{"compound": "orthorhombic HfZrO₄ (HZO)", "space_group": "Cmmm, no. 65", "system": "substitutional carbon impurity at the hafnium site", "method": "r²SCAN", "shortest C–O bond length, q = +4 [angstrom]": 1.29, "C off-site displacement, q = +4 [angstrom]": 1.22, "shortest C–O bond length, q = +1 [angstrom]": 1.30, "C off-site displacement, q = +1 [angstrom]": 1.20, "shortest C–O bond length, q = -2 [angstrom]": 1.28, "C off-site displacement, q = -2 [angstrom]": 1.82}
{"compound": "tetragonal perovskite barium titanate", "system": "carbon interstitial", "method": "HSE", "remark": "the perfect host is probably unstable at 0 K; this charge state isn't settled", "shortest C–O bond length, q = +4 [angstrom]": 1.28, "shortest C–O bond length, q = +2 [angstrom]": 1.37, "shortest C–O bond length, q = -1 [angstrom]": 1.31, "shortest C–O bond length, q = -2 [angstrom]": 1.34}
{"compound": "polar orthorhombic hafnium oxide", "space_group": "Pca2₁, no. 29", "system": "carbon interstitial", "method": "r²SCAN", "shortest C–O bond length, q = +4 [angstrom]": 1.29, "shortest C–O bond length, q = 0 [angstrom]": 1.32, "shortest C–O bond length, q = -1 [angstrom]": 1.39}
{"compound": "rutile GeO2", "space_group": "P42/mnm", "system": "C on Ge's site", "method": "r²SCAN", "remark": "this charge state isn't settled", "shortest C–O bond length, q = 0 [angstrom]": 1.30, "C off-site displacement, q = 0 [angstrom]": 1.04}